Task: estimate the r²SCAN+rVV10 result for melt-quenched amorphous Zr21.3Si9.8Y2.7O66.2 (remark: a learned potential made the glass).
Answer: phonon heat capacity Cv(100 K) in the harmonic approximation 0.192 J/(g K), phonon heat capacity Cv(150 K) in the harmonic approximation 0.301 J/(g K), phonon heat capacity Cv(200 K) in the harmonic approximation 0.388 J/(g K), phonon heat capacity Cv(250 K) in the harmonic approximation 0.453 J/(g K), phonon heat capacity Cv(300 K) in the harmonic approximation 0.503 J/(g K) and phonon heat capacity Cv(400 K) in the harmonic approximation 0.571 J/(g K)

Q: What does r²SCAN+rVV10 give for melt-quenched amorphous Ti26Zr7.3O66.7 (remark: a learned potential made the glass; this method failed its lab check; its conductivities tend to be low)?
A: The Allen–Feldman thermal conductivity κAF at 300 K is 1.16 W m⁻¹ K⁻¹ and the thermal diffusivity at 300 K is 0.439 mm²/s.